Simulation summary

crystal & space group & method & result \\
\hline
Sr3LaTa3O12 & R3m & DFT (r2SCAN) & calculated density 7.57 g cm⁻³ \\
Ir$_{4}$ZrSr$_{2}$Ge$_{3}$ & P-4m2, no. 115 & DFT (r2SCAN) & n(Zr 4d) per atom summed over filled states 3.0; centroid of the occupied Zr 4d PDOS (E$_{F}$ = 0) -2.99 eV; n(Ir 5d) per atom summed over filled states 8.2; centroid of the occupied Ir 5d PDOS (E$_{F}$ = 0) -2.93 eV; n(Ge 4s) per atom summed over filled states 1.5; centroid of the occupied Ge 4s PDOS (E$_{F}$ = 0) -9.49 eV \\
Rb$_{2}$HCl & R-3m, no. 166 & r2SCAN+rVV10 & ΔE(VB1–VB2) 2.06 eV \\
1T-vanadium disulfide & - & r2SCAN+rVV10 & ρλ along the worst axis 962 ×10⁻¹⁶ Ω m²; charge-current spin polarization P$_{j}$ 13 % \\